DFT results

Crystal & Symmetry & Case & Method & Remark & Result \\
\hline
Si(001)-2×1 with all other surface sites capped by H & - & band of the bend of H bonded to two Si (mixed with the bend of SiH bonded to two Si; the higher in wavenumber of 2 such; one mode per cell) at the reacting site after the step Cl* + H* → HCl(g) (with both atoms from the first of two neighbouring top atoms that aren't dimerised (SiH-Cl and SiH-H); each site atom also has an outer H), simulation cell of 2.4 nm² & rev-vdW-DF2 & the product may have lower forms & vibrational frequency in the harmonic approximation 792 cm-1 \\
α-cristobalite SiO2(101) with 4.9 single silanols per nm² & - & band of the antisymmetric C-H stretch of CH3 bonded to N (the lower in wavenumber of 2 such; 5 modes per cell) at the reacting site before the step O-Hf(C5H5)(NMe2)2* → O-HfH(C5H5)(NMe2)* + MeN=CH2 (earlier: HfCp(NMe2)3 binds at O-H and loses NMe2 as HNMe2), 1.6 nm² cell & PBEsol & such values missed their lab check in r2SCAN+rVV10 & intensity-weighted harmonic frequency ΣI_iω_i/ΣI_i 2943 cm-1 \\
β-Si3N4 & - & Si-site Hf adjacent to Si-site C (Hf_Si–C_Si), charge -2, C1 symmetry, local vibrational mode: the 2nd highest of 2, mainly a stretch of N-C & HSE06 at r2SCAN's lattice & - & vibrational frequency in the harmonic approximation 1285 cm-1 \\
alpha-Al2O3 & R-3c & H in an interstitial position adjacent to an O-site vacancy (H_i–V_O), charge -3, C1 symmetry, local vibrational mode: the 2nd highest of 3 & r2SCAN & - & vibrational frequency in the harmonic approximation 1525 cm-1; harmonic vibrational frequency of the deuterated defect (H → D) 1104 cm-1 \\
m-HfO2 & - & Hf-site Si adjacent to O-site C (Si_Hf–C_O), charge +2, at a 3-fold site of O, C1 symmetry, local vibrational mode: the highest of 2 & HSE06 at r2SCAN's lattice & its lab check passed, but had no case like this & vibrational frequency in the harmonic approximation 1059 cm-1 \\